Simulation summary

* Cd4 S1 Se1 Te2 (Amm2, orthorhombic): r2SCAN electron effective mass 0.10 m_0
* Al1 Ga2 In1 S4 Se2 (P1, triclinic): vdW-DF2 (remark: doubtful: the gap is so narrow that the bands may be inverted) electron effective mass 0.18 m_0
* As2 K3 Na2 Rb1 (P3m1, trigonal): TPSS (remark: doubtful: the gap is so narrow that the bands may be inverted) electron effective mass 0.10 m_0
* Br4 Hg1 Ti2 (C2/m, monoclinic): BEEF-vdW (remark: doubtful: the gap is so narrow that the bands may be inverted) electron effective mass 2.10 m_0
* Al1 Cd1 P1 Se1 (R3m, rhombohedral): GAM electron effective mass 0.14 m_0
* Hf2Pt2TlSb (I-42d): r2SCAN (remark: doubtful) electron effective mass 0.71 m_0
* Cd6 Hg1 Te7 (R3m, rhombohedral): PBEsol (remark: doubtful: the gap is so narrow that the bands may be inverted) electron effective mass 0.03 m_0
* Fr2PI4Br (I4mm): r2SCAN electron effective mass 0.61 m_0
* O1 Sb2 Se2 (C2/m, monoclinic): LDA electron effective mass 0.23 m_0
* As4 Cd1 Ga2 Sn1 (I-42m, tetragonal): EV93 electron effective mass 0.03 m_0
* Li1 Na1 Rb2 Te2 (P-4m2, tetragonal): mTASK electron effective mass 0.61 m_0
* Hg1 Mg1 Te4 Zn2 (Pm, monoclinic): BLYP electron effective mass 0.06 m_0